According to PBEsol ΔSCF on r2SCAN geometries, a vacancy on the O sublattice in indium gallium zinc oxide InGaZnO4 (P2/m) (Ga and Zn ordered in rows, charge 0, on the O site with 2 Ga at 1.88 to 2.15 Å and 2 Zn at 1.97 Å, atom: Zn with 4 O at 2.01 to 2.28 Å, 1.7 Å from the defect) (remark: such values missed their lab check, which had only other elements) has a Zn 2p core-level shift relative to the perfect crystal of 0.19 eV.